We ran r2SCAN meta-GGA on cubic CrMnFeGa (F-43m, no. 216) and found that its enthalpy of formation is -0.04 eV atom⁻¹.
We ran r2SCAN+rVV10 on monoclinic C8H12N2NiO4S2 (P21, no. 4) and found that its enthalpy of formation is -0.38 eV atom⁻¹.
When orthorhombic BaCrTe3 (Pbcm, no. 57) is calculated with r2SCAN+rVV10, the enthalpy of formation is -1.01 eV atom⁻¹.
When rhombohedral SrLaTeSe (R3m, no. 160) is calculated with r2SCAN+rVV10, the enthalpy of formation is -2.08 eV atom⁻¹.
We ran r2SCAN+rVV10 on Tl2ScInI6 (R3) and found that its enthalpy of formation is -0.92 eV atom⁻¹.
We ran r2SCAN meta-GGA on tetragonal MoRu3Si2 (P4/mmm, no. 123) and found that its enthalpy of formation is -0.48 eV atom⁻¹.
We ran r2SCAN+rVV10 on monoclinic C7H8BrNO2S (P21/c, no. 14) and found that its enthalpy of formation is -0.22 eV atom⁻¹.
We ran r2SCAN meta-GGA on monoclinic Zr2Ti4Ga3C3 (C2/c, no. 15) and found that its enthalpy of formation is -0.87 eV atom⁻¹.
When rhombohedral ordered Mg2Sn0.5Ge0.5 (R-3m, no. 166) is calculated with r2SCAN meta-GGA, the enthalpy of formation is -0.29 eV atom⁻¹.
When orthorhombic Ba2Ag3Ga (Imm2, no. 44) is calculated with r2SCAN meta-GGA, the enthalpy of formation is -0.31 eV atom⁻¹.
When monoclinic LiCo(CO3)2·4H2O (Cc, no. 9) is calculated with r2SCAN+U+rVV10, the enthalpy of formation is -1.29 eV atom⁻¹.
When tetragonal NaAcCd2O4 (I4/mmm, no. 139) is calculated with r2SCAN meta-GGA, the enthalpy of formation is -1.97 eV atom⁻¹.
When monoclinic Hf4Co2Zn5 (P2/m, no. 10) is calculated with r2SCAN meta-GGA, the enthalpy of formation is -0.23 eV atom⁻¹.
When cubic ZnGaCr4S8 (F-43m, no. 216) is calculated with r2SCAN meta-GGA, the enthalpy of formation is -1.01 eV atom⁻¹.
When ScMgCu2 (P63/mmc) is calculated with r2SCAN meta-GGA, the enthalpy of formation is -0.18 eV atom⁻¹.
When hexagonal LaPtP (P63/mmc, no. 194) is calculated with r2SCAN meta-GGA, the enthalpy of formation is -1.55 eV atom⁻¹.
We ran r2SCAN+U on trigonal ZnMn2O6 (P-31m, no. 162) and found that its enthalpy of formation is -1.45 eV atom⁻¹.
We ran r2SCAN meta-GGA on orthorhombic Ti2IrAu2 (Cmmm, no. 65) and found that its enthalpy of formation is -0.58 eV atom⁻¹.
We ran r2SCAN meta-GGA on orthorhombic Y6Cu2Ag (Immm, no. 71) and found that its enthalpy of formation is -0.15 eV atom⁻¹.
When monoclinic NaAg2YF6 (C2/m, no. 12) is calculated with r2SCAN meta-GGA, the enthalpy of formation is -2.79 eV atom⁻¹.
When monoclinic KScP2Se7 (C2, no. 5) is calculated with r2SCAN+rVV10, the enthalpy of formation is -0.77 eV atom⁻¹.
We ran r2SCAN meta-GGA on tetragonal ScIr5Al4 (P4/mmm, no. 123) and found that its enthalpy of formation is -1.05 eV atom⁻¹.
When rhombohedral LaMnNi2 (R-3m, no. 166) is calculated with r2SCAN meta-GGA, the enthalpy of formation is -0.25 eV atom⁻¹.
We ran r2SCAN meta-GGA on Ba3ZnRu2O9 (P-3m1) and found that its enthalpy of formation is -2.12 eV atom⁻¹.
When tetragonal Ti3Rh12Sn (P4/mmm, no. 123) is calculated with r2SCAN meta-GGA, the enthalpy of formation is -0.58 eV atom⁻¹.
When monoclinic Cu3S2 (Cm, no. 8) is calculated with r2SCAN meta-GGA, the enthalpy of formation is -0.24 eV atom⁻¹.
When rhombohedral KCN (R3m, no. 160) is calculated with r2SCAN meta-GGA, the enthalpy of formation is -0.35 eV atom⁻¹. As measured, KCN (Fm-3m) has a formation enthalpy of -113 kJ/mol (298 K).
We ran r2SCAN meta-GGA on tetragonal MgNbPd2 (P4/mmm, no. 123) and found that its enthalpy of formation is -0.49 eV atom⁻¹.
When orthorhombic NbZn4 (Imma, no. 74) is calculated with r2SCAN meta-GGA, the enthalpy of formation is -0.10 eV atom⁻¹.
When rhombohedral Fe3Ni2 (R-3m, no. 166) is calculated with r2SCAN meta-GGA, the enthalpy of formation is 0.02 eV atom⁻¹.
We ran r2SCAN meta-GGA on tetragonal La2Bi2OS4F (P-4m2, no. 115) and found that its enthalpy of formation is -2.03 eV atom⁻¹.
When FrCoAmSe3 (Cmcm) is calculated with r2SCAN+rVV10, the enthalpy of formation is -1.27 eV atom⁻¹.